At the HSE06+D3(BJ) level, C4H4GaI3N2 (P-1, #2) shows a computed smallest direct gap of 3.346 eV.